| formula | system | theory | remark | result |
|---|---|---|---|---|
| 5L-WSe₂ in the AbA/BcB/AbA/BaB/AbA stacking configuration | stacking sequence read from the bottom up, capital letters denote anions | HSE06 on r²SCAN+rVV10 geometries | not checked against measurements | ΔV (electrostatic potential averaged over atomic sites, layer 2 − layer 1, counted from the bottom) -35.8 mV; ΔV (electrostatic potential averaged over atomic sites, layer 3 − layer 2, counted from the bottom) 44.2 mV; ΔV (electrostatic potential averaged over atomic sites, layer 4 − layer 3, counted from the bottom) 0.2 mV; ΔV (electrostatic potential averaged over atomic sites, layer 5 − layer 4, counted from the bottom) -7.5 mV |
| 6-layer stack of BN in Ab Bc Ca Ab Bc Ca stacking | stacking sequence read from the bottom up, capital letters denote anions | LDA | not checked against measurements | ΔV (electrostatic potential averaged over atomic sites, layer 2 − layer 1, counted from the bottom) 163.3 mV; ΔV (electrostatic potential averaged over atomic sites, layer 3 − layer 2, counted from the bottom) 147.8 mV; ΔV (electrostatic potential averaged over atomic sites, layer 4 − layer 3, counted from the bottom) 147.8 mV; ΔV (electrostatic potential averaged over atomic sites, layer 5 − layer 4, counted from the bottom) 147.8 mV; ΔV (electrostatic potential averaged over atomic sites, layer 6 − layer 5, counted from the bottom) 131.4 mV |
| 5-layer stack of MoS2 in AbA BcB CbC AcA CaC stacking | stacking sequence read from the bottom up, capital letters denote anions | LDA | not checked against measurements | ΔV (electrostatic potential averaged over atomic sites, layer 2 − layer 1, counted from the bottom) -68.6 mV; ΔV (electrostatic potential averaged over atomic sites, layer 3 − layer 2, counted from the bottom) -0.2 mV; ΔV (electrostatic potential averaged over atomic sites, layer 4 − layer 3, counted from the bottom) 80.9 mV; ΔV (electrostatic potential averaged over atomic sites, layer 5 − layer 4, counted from the bottom) -13.5 mV |